Calculated properties

Crystal, Space group, System, Theory, Remark, Result
Re, "P6_3/mmc, hexagonal", "free-standing wire, 1.25 nm across and running along [0001],, 37 atoms per unit cell", PBEsol on rescaled r2SCAN geometries, not checked against measurements, energy per atom relative to the bulk crystal at 0 K 1.017 eV atom⁻¹; effective surface energy γ_eff at 0 K (excess energy per nominal area) 3.48 J/m2
Os2Al3, "I4/mmm, tetragonal", "freestanding (001) thin film (t = 1.42 nm), 10 atomic layers, Al termination top and bottom, bulk-truncated d12(Al–Os) = 1.26 Å", PBEsol on rescaled r2SCAN geometries, not checked against measurements, energy per atom relative to the bulk crystal at 0 K 0.197 eV atom⁻¹; effective surface energy γ_eff at 0 K (excess energy per nominal area) 1.64 J/m2
TaN, "Fm-3m, cubic", "freestanding (111) thin film (t = 1.91 nm), 15 atomic layers, symmetric Ta termination", PBEsol on rescaled r2SCAN geometries, not checked against measurements, energy per atom relative to the bulk crystal at 0 K (excess atoms referenced to Ta metal) 0.183 eV atom⁻¹; 0 K surface excess energy per nominal area with a metallic Ta reservoir for off-stoichiometric atoms 2.65 J/m2
TaSi2, "P6_222, hexagonal", "free-standing wire, 0.87 nm across and running along [0001],, 27-atom Ta9Si18 repeat unit", PBEsol on rescaled r2SCAN geometries, not checked against measurements; partly reconstructed from the ideal cut, energy per atom relative to the bulk crystal at 0 K 1.029 eV atom⁻¹; effective surface energy γ_eff at 0 K (excess energy per nominal area) 2.50 J/m2
TaAs, "I4_1md, tetragonal", "freestanding (001) thin film (t = 2.93 nm), asymmetric slab of 20 atomic layers, Ta-terminated top surface", RPBE on rescaled r2SCAN geometries, not checked against measurements, energy per atom relative to the bulk crystal at 0 K 0.144 eV atom⁻¹; effective surface energy γ_eff at 0 K (excess energy per nominal area) 1.91 J/m2
TiSi2, "Cmcm, orthorhombic", "free-standing wire, 1.23 nm across and running along [001],, 30-atom Ti10Si20 repeat unit", PBEsol on rescaled r2SCAN geometries, not checked against measurements, energy per atom relative to the bulk crystal at 0 K 0.602 eV atom⁻¹; effective surface energy γ_eff at 0 K (excess energy per nominal area) 2.12 J/m2
Cu2Al3, "P-3m1, trigonal", "freestanding (11-20) thin film (t = 0.82 nm), 4-atomic-layer-thick film", PBEsol on rescaled r2SCAN geometries, not checked against measurements, energy per atom relative to the bulk crystal at 0 K 0.248 eV atom⁻¹; effective surface energy γ_eff at 0 K (excess energy per nominal area) 1.12 J/m2
OsSi, "Pm-3m, cubic", "free-standing wire, 0.81 nm across and running along [100],, 12-atom Os6Si6 repeat unit", r2SCAN, "not checked against measurements; magnetic here, unlike the bulk, perhaps spuriously", energy per atom relative to the bulk crystal at 0 K 0.985 eV atom⁻¹; effective surface energy γ_eff at 0 K (excess energy per nominal area) 2.52 J/m2
TaC, Fm-3m, "free-standing 0.76 nm diameter [100] nanowire, 18 atoms per repeat, as Ta9C9", PBEsol on rescaled r2SCAN geometries, not checked against measurements, energy per atom relative to the bulk crystal at 0 K 0.876 eV atom⁻¹; effective surface energy γ_eff at 0 K (excess energy per nominal area) 2.41 J/m2
PtSi, "Pnma, orthorhombic", "free-standing wire, 1.35 nm across and running along [010],, 34-atom Pt17Si17 repeat unit", RPBE on rescaled r2SCAN geometries, not checked against measurements, energy per atom relative to the bulk crystal at 0 K 0.385 eV atom⁻¹; effective surface energy γ_eff at 0 K (excess energy per nominal area) 1.34 J/m2
ScAl, "Pm-3m, cubic", "freestanding (110) thin film (t = 1.19 nm), 5-atomic-layer-thick film", RPBE on rescaled r2SCAN geometries, not checked against measurements, energy per atom relative to the bulk crystal at 0 K 0.241 eV atom⁻¹; effective surface energy γ_eff at 0 K (excess energy per nominal area) 1.17 J/m2
PdSi, "Pnma, orthorhombic", "free-standing wire, 0.86 nm across and running along [001],, 24-atom Pd12Si12 repeat unit", r2SCAN, not checked against measurements; partly reconstructed from the ideal cut, energy per atom relative to the bulk crystal at 0 K 0.648 eV atom⁻¹; effective surface energy γ_eff at 0 K (excess energy per nominal area) 1.51 J/m2
RuAl, "Pm-3m, cubic", "free-standing wire, 1.83 nm across and running along [110],, 84-atom Al42Ru42 repeat unit", PBEsol on rescaled r2SCAN geometries, not checked against measurements, energy per atom relative to the bulk crystal at 0 K 0.516 eV atom⁻¹; effective surface energy γ_eff at 0 K (excess energy per nominal area) 2.87 J/m2
OsAl, "Pm-3m, cubic", "freestanding (111) thin film (t = 0.78 nm), 9 atomic layers, symmetric Al termination", r2SCAN, not checked against measurements, energy per atom relative to the bulk crystal at 0 K (excess atoms referenced to Al metal) 0.480 eV atom⁻¹; 0 K surface excess energy per nominal area with a metallic Al reservoir for off-stoichiometric atoms 2.22 J/m2
Ta2Si, "I4/mcm, tetragonal", "free-standing wire, 0.64 nm across and running along [001],, 10-atom Ta6Si4 repeat unit", RPBE on rescaled r2SCAN geometries, not checked against measurements, "energy per atom relative to the bulk crystal at 0 K (excess atoms referenced to diamond-structure Si) 1.512 eV atom⁻¹; nominal-area surface energy γ (0 K, excess atoms at the chemical potential of bulk Si in the diamond structure) 2.36 J/m2"
Ni2Si, "Pnma, orthorhombic", "free-standing wire, 1.05 nm across and running along [010],, 30-atom Ni20Si10 repeat unit", PBEsol on rescaled r2SCAN geometries, not checked against measurements, energy per atom relative to the bulk crystal at 0 K 0.633 eV atom⁻¹; effective surface energy γ_eff at 0 K (excess energy per nominal area) 2.50 J/m2
Ni, "Fm-3m, cubic", "freestanding (110) thin film (t = 1.84 nm), 15-atomic-layer-thick film", RPBE on rescaled PBEsol geometries, not checked against measurements, energy per atom relative to the bulk crystal at 0 K 0.148 eV atom⁻¹; effective surface energy γ_eff at 0 K (excess energy per nominal area) 2.00 J/m2
HfSi2, "Cmcm, orthorhombic", "free-standing wire, 0.58 nm across and running along [100],, 6-atom Hf2Si4 repeat unit", RPBE on rescaled r2SCAN geometries, not checked against measurements, energy per atom relative to the bulk crystal at 0 K 1.359 eV atom⁻¹; effective surface energy γ_eff at 0 K (excess energy per nominal area) 1.92 J/m2
Ru2Si, "Pnma, orthorhombic", "free-standing wire, 0.87 nm across and running along [100],, 24-atom Ru16Si8 repeat unit", r2SCAN, not checked against measurements; partly reconstructed from the ideal cut, energy per atom relative to the bulk crystal at 0 K 0.978 eV atom⁻¹; effective surface energy γ_eff at 0 K (excess energy per nominal area) 2.61 J/m2
Ru2Al3, "I4/mmm, tetragonal", "freestanding (101) thin film (t = 1.26 nm), 21-layer slab, Al-terminated on both sides, outermost Al–Al interlayer spacing 0.58 Å before relaxation", r2SCAN, not checked against measurements, energy per atom relative to the bulk crystal at 0 K (excess atoms referenced to Al metal) 0.242 eV atom⁻¹; 0 K surface excess energy per nominal area with a metallic Al reservoir for off-stoichiometric atoms 1.82 J/m2
Ti, "P6_3/mmc, hexagonal", "free-standing wire, 1.07 nm across and running along [0001],, 24 atoms per unit cell", r2SCAN, "not checked against measurements; magnetic here, unlike the bulk, perhaps spuriously", energy per atom relative to the bulk crystal at 0 K 0.861 eV atom⁻¹; effective surface energy γ_eff at 0 K (excess energy per nominal area) 2.13 J/m2
Al3Hf, "I4/mmm, tetragonal", "freestanding (112) thin film (t = 0.23 nm), D0₂₂ structure, 1 atomic layer", r2SCAN, "not checked against measurements; the relaxation wasn't fully converged; magnetic here, unlike the bulk, perhaps spuriously", energy per atom relative to the bulk crystal at 0 K 1.546 eV atom⁻¹; effective surface energy γ_eff at 0 K (excess energy per nominal area) 1.71 J/m2
Mo, "Im-3m, cubic", "freestanding (110) thin film (t = 4.91 nm), 22-atomic-layer-thick film", RPBE on rescaled r2SCAN geometries, not checked against measurements, energy per atom relative to the bulk crystal at 0 K 0.107 eV atom⁻¹; effective surface energy γ_eff at 0 K (excess energy per nominal area) 2.66 J/m2
Cu3Al, "Pmmn, orthorhombic", "free-standing wire, 0.47 nm across and running along [100],, a shorter than b, 6 atoms per repeat, as Al2Cu4", r2SCAN, not checked against measurements, energy per atom relative to the bulk crystal at 0 K (excess atoms referenced to Al metal) 1.157 eV atom⁻¹; 0 K surface excess energy per nominal area with a metallic Al reservoir for off-stoichiometric atoms 1.80 J/m2